We ran HSE06 on r2SCAN geometries on a Zn atom (bonded to 4 O; 3.64 Å from the defect) at an O vacancy (charge 0; the missing O was bonded to 1 In, 1 Ga and 1 Zn; nearest metals In at 1.7 Å, Zn at 2.0 Å, Ga at 2.1 Å, Zn at 2.8 Å and Ga at 3.1 Å) in a-InGaZnO4 (cooling rate 3 K/ps) (remark: such values missed their lab check; a learned potential made the glass; it may ionize in a larger cell; the sign means little, as η is near 1) and found that its ⁶⁷Zn NMR quadrupolar coupling parameter C_Q is -24.1 MHz.